DFT results

A free-standing 0.67 nm thick (111) film of Ir (Fm-3m) (3 atomic layers, with 7.8 H atoms/nm² adsorbed in an ordered layer on the top face, 300 K, current along [10-1]) was studied in RPBE on rescaled r²SCAN geometries (remark: not checked against measurements), where its ballistic conductance normalised to width equals 12.9 G₀/nm, its Sharvin conductance per unit area equals 1.49 ×10¹⁵ S/m², its ballistic conductance per unit area normalised by its bulk value equals 0.747, its CRTA conductivity divided by the bulk value at identical τ equals 0.583 and its ballistic conductance relative to the clean film along the same crystal direction equals 0.718.